1. AlIn2NSb2 (P3m1, no. 156): optB88-vdW calculated E_gap 0.0 eV